First-principles data

KLi$_2$P (space group R$\bar{3}$m, rhombohedral)
functional: HSE06 hybrid DFT
energy of formation: -0.61 eV per atom

TiPSe (space group Immm)
functional: r2SCAN+rVV10
energy of formation: -1.09 eV per atom

Ta6CN5 (space group Amm2)
functional: optB88-vdW
remark: doubtful: it includes the strain energy of another functional's geometry
energy of formation: -1.21 eV per atom

Al$_2$As$_3$In$_3$P$_2$ (space group R3m, rhombohedral)
functional: DFT (PBEsol)
energy of formation: -0.29 eV per atom

ordered CaGa$_{1.5}$Al$_{0.5}$ (space group Cm, monoclinic)
functional: DFT-LDA
energy of formation: -0.53 eV per atom

Al$_3$Ge$_3$Ni$_4$Ru$_2$ (space group I4/mmm, tetragonal)
functional: HSE06 hybrid DFT
energy of formation: -0.53 eV per atom

Sc3NiCu2 (space group Cmmm)
functional: HSE06 hybrid DFT
energy of formation: -0.36 eV per atom

Ti$_5$V$_3$ (space group P4/mmm, tetragonal)
functional: r2SCAN-L
energy of formation: 0.12 eV per atom

BFS (space group P2$_1$/m, monoclinic)
functional: rVV10
energy of formation: -1.49 eV per atom

AsBaO$_6$Rh (space group P312, trigonal)
functional: SOGGA
energy of formation: -1.55 eV per atom

Cu$_2$Na$_2$Te$_4$Zr (space group C2/m, monoclinic)
functional: BEEF-vdW
energy of formation: -0.63 eV per atom

Sr2Ca2Mg2P2BiSb (space group Cm)
functional: PET-OMAD-S (machine-learned potential)
energy of formation: -0.98 eV per atom

S$_3$Se$_2$TeTi$_3$ (space group P3m1, trigonal)
functional: r2SCAN+rVV10
energy of formation: -1.37 eV per atom

Hf$_2$Se$_4$Te$_2$Ti (space group P3m1, trigonal)
functional: rVV10
energy of formation: -1.05 eV per atom

ZrMoS3Te (space group P3m1)
functional: DFT-LDA
remark: doubtful: it includes the strain energy of another functional's geometry
energy of formation: -0.99 eV per atom

BrSbSr$_2$ (space group R$\bar{3}$m, rhombohedral)
functional: r2SCAN meta-GGA
energy of formation: -1.75 eV per atom

Al$_2$In$_3$P$_2$Sb$_3$ (space group R3m, rhombohedral)
functional: GAM
energy of formation: 0.13 eV per atom

Al$_4$As$_3$GaN$_2$ (space group I$\bar{4}$m2, tetragonal)
functional: SG4
energy of formation: -0.43 eV per atom

Sn5SiGe2 (space group Cm)
functional: HSE06 hybrid DFT
energy of formation: 0.09 eV per atom

CGe$_3$Si$_2$ (space group P3m1, trigonal)
functional: PET-OMat-S (machine-learned potential)
energy of formation: 0.34 eV per atom

GaInPdRu (space group Pmmm, orthorhombic)
functional: r2SCAN meta-GGA
energy of formation: -0.36 eV per atom

Sc2GaAlN4 (space group P3m1)
functional: DFT (PBEsol)
energy of formation: -1.36 eV per atom

ordered MgS$_{0.6}$Te$_{0.4}$ (space group Imm2, orthorhombic)
functional: PET-MAD-S 1.6 (machine-learned potential)
energy of formation: -1.40 eV per atom

Mg2CdZnTe4 (space group P-4m2)
functional: HSE06 hybrid DFT
remark: doubtful: it includes the strain energy of another functional's geometry
energy of formation: -0.81 eV per atom